Computed values

- GeO2 (I4132): GGA-PBE formation energy -1.48 eV per atom; vs measured: GeO2 (phase not stated): formation enthalpy = -580 kJ/mol (298 K)
- tetragonal CdAu₂O₂ (I4₁/amd, No. 141): r²SCAN+rVV10 formation energy -0.34 eV per atom
- orthorhombic MgAuGa (Pnma, No. 62): r²SCAN formation energy -0.44 eV per atom
- trigonal K₂Ba₂Te₂O₉ (P-3m1, No. 164): r²SCAN formation energy -1.86 eV per atom
- tetragonal Zr₂CoRhBi₂ (I-42d, No. 122): GGA-PBE formation energy -0.56 eV per atom
- LiSnCl3 (R3c): r²SCAN+rVV10 formation energy -1.56 eV per atom
- monoclinic RbGd₂F₇ (C2/c, No. 15): GGA-PBE formation energy -3.80 eV per atom
- BiNbSiO6 (P312): r²SCAN formation energy -2.42 eV per atom
- tetragonal Na₂AlF₅ (P4/mmm, No. 123): r²SCAN+rVV10 formation energy -3.40 eV per atom
- orthorhombic La₂Pd₂CuAl₅ (Ibam, No. 72): r²SCAN formation energy -0.69 eV per atom
- orthorhombic LiBeVO₄ (I2₁2₁2₁, No. 24): r²SCAN formation energy -2.62 eV per atom
- monoclinic KRuF₅ (C2/m, No. 12): r²SCAN formation energy -2.36 eV per atom